DFT results

According to r²SCAN, a (010)-oriented surface of La₅Ge₆ (Cmmm) (La-terminated, with Ge beneath) has a workfunction of 2.29 eV.
At the r²SCAN+rVV10 level, a (110)-oriented surface of BaAs₃ (C2/m) (terminated by half a plane of As, with As beneath) shows a workfunction of 3.81 eV.
According to r²SCAN, a (0001)-oriented surface of YAuSi (P6₃/mmc) (Y-terminated, with AuSi beneath) has a workfunction of 3.59 eV.
At the r²SCAN level, the (01-11) surface of Li3DySb2 (P-3m1) (ending in Li over Sb) shows a workfunction of 3.78 eV.
At the r²SCAN level, a (010)-oriented surface of HfTi₅C₅ (C2/m) (HfTi₅C₅-terminated, with HfTi₅C₅ beneath) shows a workfunction of 4.03 eV.
At the r²SCAN level, a (001)-oriented surface of Y₂RuPt (P4/mmm) (Pt-terminated, with Y beneath) shows a workfunction of 4.41 eV.
According to r²SCAN, a (111)-oriented surface of B2 MnZn (Pm-3m) (terminated by half a plane of Mn, with Zn beneath) has a workfunction of 4.04 eV.
At the r²SCAN level, the (10-10) surface of LaRu3B2 (P6/mmm) (ending in B over 2 Ru) shows a workfunction of 5.18 eV.